{"formula": "Y5Ru4Rh", "sg": "P4/mmm", "xc": "DFT (r2SCAN)", "4d-projected electron count per Y site in the occupied bands": 2.0, "centroid of the occupied Y 4d PDOS (E_F = 0) [eV]": -1.88, "4d-projected electron count per Ru site in the occupied bands": 7.5, "centroid of the occupied Ru 4d PDOS (E_F = 0) [eV]": -1.43, "4d-projected electron count per Rh site in the occupied bands": 8.4, "centroid of the occupied Rh 4d PDOS (E_F = 0) [eV]": -2.15}
{"formula": "ZnIn2SnSb4", "sg": "I-42m", "xc": "r2SCAN+rVV10", "Pugh ratio (K/G)": 1.95, "compressional wave velocity [km s⁻¹]": 3.76, "transverse speed of sound [km s⁻¹]": 2.07, "mean sound speed [km s⁻¹]": 2.31, "Θ_D [K]": 215, "κ_min [W/(m K)]": 0.43}
{"formula": "Ta3VO8", "sg": "Cm", "xc": "r2SCAN+U", "logarithmic derivative of the magnetic moment with respect to volume": 0.47, "modulus of hydrostatic compression [GPa]": 141}
{"formula": "LuOs3B2", "sg": "P6/mmm", "xc": "DFT (r2SCAN)", "2p-projected electron count per B site in the occupied bands": 2.5, "centroid of the occupied B 2p PDOS (E_F = 0) [eV]": -4.74}
{"formula": "Yb4Mg4Fe3H22", "sg": "P-43m", "xc": "DFT (r2SCAN)", "Pugh ratio (K/G)": 1.40, "compressional wave velocity [km s⁻¹]": 4.94, "transverse speed of sound [km s⁻¹]": 2.99, "mean sound speed [km s⁻¹]": 3.31, "Θ_D [K]": 481, "κ_min [W/(m K)]": 1.4}
{"formula": "Ta4Ir5Sb5", "sg": "I-4", "xc": "DFT (r2SCAN)", "conduction-band density-of-states effective mass [m₀]": 1.1, "effective density of states at the conduction band edge at room temperature [cm⁻³]": 2.9e+19, "energy of the next conduction band above the lowest one [eV]": 0.42, "m_h [m₀]": 0.93, "valence-band density-of-states effective mass [m₀]": 2.6, "300 K effective density of valence-band states N_V [cm⁻³]": 1e+20}
{"formula": "La3RhSn", "sg": "Pnma", "xc": "DFT (r2SCAN)", "formation energy from the elements [eV per atom]": -0.81}
{"formula": "LaRuZn", "sg": "P-62m", "xc": "DFT (r2SCAN)", "Im ε_inter at ħω = 0.5 eV": 54, "Im ε_inter at ħω = 0.75 eV": 51, "Im ε_inter at ħω = 1 eV": 63, "Im ε_inter at ħω = 1.25 eV": 48, "Im ε_inter at ħω = 1.5 eV": 42, "Im ε_inter at ħω = 2 eV": 31}
{"formula": "Sc2NiCuC", "sg": "P4/mmm", "xc": "DFT (r2SCAN)", "average interband ε₂ between 800 and 2500 nm": 19}
{"formula": "AlTe", "sg": "Fmm2", "xc": "r2SCAN+rVV10", "remark": "elastically unstable", "crystallographic density D_x [g/cm³]": 4.05}
{"formula": "NiZr2Se6", "sg": "C2/m", "xc": "r2SCAN+rVV10", "resistivity–mean free path product along the worst axis [×10⁻¹⁶ Ω m²]": 741}
{"formula": "Rb2CaPbCl6", "sg": "P21/c", "xc": "r2SCAN+rVV10", "average Bader volume per Rb atom [Å^3]": 28.4, "average Bader volume per Ca atom [Å^3]": 13.0, "average Bader volume per Pb atom [Å^3]": 23.6, "average Bader volume per Cl atom [Å^3]": 35.6}